Computed values

otherwise H-saturated Si(110) surface, band of the umbrella of SiH3 bonded to Ge (one mode per cell) at the reacting site after the step SiH4(g) → SiH3* + H* (at two bonded surface atoms (bare Ge and bare Ge)), 1.3 nm² cell by r²SCAN+rVV10 (remark: not checked against measurements; this method's intensities are noisy on Si and Ge, and weak ones by twofold or more; the product may have lower forms) -> IR intensity per cell from the dynamic dipole normal to the surface 110 km/mol
reaction CCCCC* → CCC* + C2* on Si-terminated IrSi(011) (axes b < a < c) by rev-vdW-DF2 (remark: not checked against measurements) -> reaction energy relative to isolated adsorbed species, without coadsorbate interactions 0.43 eV
amorphous oxide of Ga and Zn in the atomic ratio 1:2, Ga atom (bonded to 4 O; 3.64 Å from the defect) at interstitial H (charge +1; as a hydroxyl; nearest metals Zn at 2.5 Å, Zn at 2.5 Å, Zn at 2.5 Å, Zn at 2.9 Å and Ga at 2.9 Å) by r2SCAN meta-GGA (remark: such values missed their lab check; a learned potential made the glass) -> ⁷¹Ga quadrupole coupling constant (C_Q) 16.6 MHz, η$_Q$ 0.62
WOCl$_2$(ads) → WOCl(ads) + Cl(ads) on the W(110) surface by harmonic transition-state theory on r²SCAN+rVV10//rev-vdW-DF2 (remark: the same calculation in rev-vdW-DF2 missed its lab check on barriers) -> decadic logarithm of the forward rate coefficient in s⁻¹ at 200 °C 9.9, decadic logarithm of the forward rate coefficient in s⁻¹ at 300 °C 10.4, decadic logarithm of the forward rate coefficient in s⁻¹ at 400 °C 10.7, log10 k$_b$ (s⁻¹ per site, unit coverages) at 300 °C 2.9
gas-phase reaction TeH(iBu) → TeH2 + Me2C=CH2 by ωB97M-V//PBE0-D3(BJ) (remark: not checked against measurements; spin-contaminated) -> ΔH‡ (298 K), one step 209.2 kJ mol⁻¹, G$_{TS}$ − G$_{reactants}$ at 298 K and 1 bar, single step 198 kJ mol⁻¹, G$_{TS}$ − G$_{reactants}$ at 500 K and 1 bar, single step 191 kJ mol⁻¹, G$_{TS}$ − G$_{reactants}$ at 700 K and 1 bar, single step 185 kJ mol⁻¹
a-InGaZnO (In:Ga:Zn = 4:1:1), O atom (bonded to 4 In at 2.10 to 2.29 Å), defect-free, quenched sample 4 by HSE06 on r²SCAN geometries (remark: such values missed their lab check; a learned potential made the glass; the sign means little, as η is near 1) -> oxygen-17 quadrupolar coupling C_Q 2.10 MHz
Co(0001) with adsorbed OH by optB88-vdW//rev-vdW-DF2 (remark: the same calculation in rev-vdW-DF2 missed its lab check) -> formation energy relative to H$_2$O(g) and H$_2$(g) -0.62 eV
monoclinic HfO$_2$ (P2$_1$/c), substitutional Si impurity at the Hf site, charge -1, spin 1/2, about C1 symmetry, nucleus: Si with 3 O at 1.67 to 1.70 Å, part of the defect and with the most spin by r²SCAN on HSE06 geometries -> net spin within the atom's Voronoi cell 0.612 electrons